Simulation summary

LiFeN in P63mc, +1.5% uniaxial strain along [0001]; vdW-DF-C09; lowest optical phonon at the zone centre (negative if imaginary) 53.47 cm⁻¹
Cs2MoNaF6 in Fm-3m, -1.2% biaxial strain in the (111) plane; PBE; lowest optical phonon at the zone centre (negative if imaginary) 67.37 cm⁻¹
tetragonal TiAl2 in I4/mmm, no. 139; PBE; density 3.461 g/cm³; mean distance to the nearest neighbour 2.806 Å; lattice constant a 2.894 Å; lattice constant c 11.67 Å; mean distance from the Al site to its 12 nearest neighbours 2.852 Å [measured: TiAl2 (I41/amd): density 3.512 g/cm³ (X-ray density)]
orthorhombic Sn3GeSi2N8 in Imm2, no. 44, biaxial ε∥ = -0.8%, (010) plane; PBEsol; longest distance from Si to its first shell of neighbours 2.031 Å; strain normal to the (010) plane 0.435 %
orthorhombic Pb7SnS4Se4 in Cmmm, no. 65, biaxial ε∥ = -1.5%, (100) plane; PBEsol; energy relative to the unstrained cell 4.264 meV/atom; mean in-plane stress, positive in tension -1.698 GPa
trigonal Zr2TiN3 in P-3m1, no. 164, biaxial ε∥ = -1%, (0001) plane; MACE-MPA-0 (machine-learned potential); energy relative to the unstrained cell 3.040 meV/atom; mean in-plane stress, positive in tension -4.311 GPa
orthorhombic Hf3VCN3 in Amm2, no. 38; PBE; density of states within about 0.2 eV of the Fermi level 0.364 states/eV per atom; spin polarisation near the Fermi level 11.39 %; largest spin moment on one atom 0.941 μB
tetragonal Sr2TiNbO6 in P4/mmm, no. 123; LDA (remark: doubtful: it includes the strain energy of another functional's geometry); formation energy -3.4 eV/atom